DFT results

When Be$_3$Zn$_3$P$_4$ (Pm) is calculated with DFT-r2SCAN, the shear modulus is 49 GPa and the Young's modulus is 122 GPa.
When BC2Sr (P21/c, #14) is calculated with DFT-HSE06, the theoretical band gap is 1.24 eV.
When TcClF3 (Cmm2) is calculated with r2SCAN+rVV10, the volume is 15.8 Å³ per atom.
We ran DFT-r2SCAN on Nb6Fe7Al16 (Fm-3m) and found that its shear modulus is 95 GPa and its Young's modulus is 233 GPa.